With DFT-HSE06, we obtain for a single O vacancy in the near-interface region of an amorphous SiO2/(-201)-oriented β-Ga2O3 structure (2.9 Å into β-Ga2O3 from interface 1, site bonded to 4 Ga) (remark: one site in one model; one charge is only metastable; this method missed its lab check; includes rebonding) a vertical level above valence band of β-Ga2O3 (charge -1 to 0) of 2.39 eV, a relaxation energy after the vertical transition (charge -1 to 0) of 1.86 eV and a mass-weighted displacement ΔQ between the charge states (0/-1) of 15.3 amu^½ Å.